Calculated properties

rVV10 run on PoCl (#12), +1.5% biaxial strain in the (001) plane finished: calculated E_g = 0.21 eV
GGA-PBEsol run on Sn4GeSe6 (#12) finished: calculated E_g = 0.00 eV
revTPSS run on ZnPSe (#31) finished: calculated E_g = 0.00 eV
LDA run on Ti2Si3C5 (#156) finished: calculated E_g = 0.69 eV